monolayer WSSe (Se-W-S from bottom to top) on monolayer WSe2 with AbA CbC stacking, stacking listed bottom to top, anions in uppercase, layers strained to a common in-plane lattice constant; LDA (remark: not checked against measurements); stacking energy relative to AbA BaB: 39.98 meV per unit cell; interlayer spacing d (between the facing atomic planes): 3.286 Å; electrostatic potential offset between vacuum plateaus (top minus bottom): -679.4 mV; interlayer shear mode (SM) frequency for rigid layers: 8.2 cm⁻¹; layer-breathing mode (LBM) frequency for rigid layers: 21.8 cm⁻¹
bilayer of MoSSe (S-Mo-Se from the bottom) on WSe2 midway between AbA BaB and AbA CbC stacking, stacking listed bottom to top, anions in uppercase, layers strained to a common in-plane lattice constant; r²SCAN+rVV10 (remark: not checked against measurements); stacking energy relative to AbA BaB: 21.23 meV per unit cell; interlayer spacing d (between the facing atomic planes): 3.300 Å; electrostatic potential offset between vacuum plateaus (top minus bottom): 623.7 mV